r2SCAN predicts that ordered Hf0.25Zr0.75Se2 (Pmmm, No. 47) has a mass per unit volume of 6.362 g/cm^3, an average nearest-neighbor distance of 2.795 Å, a lattice parameter along the a axis of 4.867 Å, a lattice parameter b of 6.594 Å, a lattice constant c of 8.816 Å and a ⟨dNN⟩ (Se site, 4-fold coordination) of 2.848 Å.
SCAN predicts that LaB2 (I4/mmm, No. 139) has a calculated Eg of 0.00 eV.
CHGNet 0.3.0 (machine-learned potential) gives Fe7Co4Ni3 (P4/mmm) a mean atomic volume of 11.4 A^3/atom.
LDA gives Fe5Co3B4 (Cm) (-2.4% biaxial strain in the (010) plane, other dimensions held) (remark: doubtful) a density of electronic states g(E) within roughly 0.4 eV on either side of the Fermi level of 1.024 states/eV per atom.
PET-OMAD-S (machine-learned potential) predicts that Ca2NH (P-3m1, No. 164) (+1.5% shear strain between [11-20] and [1-100]) (remark: without LO-TO splitting) has a highest phonon wavenumber at q = 0 (without LO–TO splitting) of 743 1/cm.
r2SCAN predicts that Ge5Sn (I-4m2, No. 119) (remark: doubtful) has a density of electronic states g(E) within roughly 0.2 eV on either side of the Fermi level of 0.015 states/eV per atom.
r2SCAN predicts that Cd2SnGeAs4 (I-4) has a mass per unit volume of 5.534 g/cm^3, an average nearest-neighbor distance of 2.523 Å, a lattice parameter along the a axis of 6.063 Å, a lattice constant c of 11.68 Å and a ⟨dNN⟩ (Sn site, 4-fold coordination) of 2.623 Å.
r²SCAN+D3(BJ) gives Ga2NP (P-6m2, No. 187) (on the lattice of Al2NP) (remark: doubtful: the gap is so narrow that the bands may be crossed or inverted) a calculated smallest valence-to-conduction band gap at the same k-point of 0.478 eV.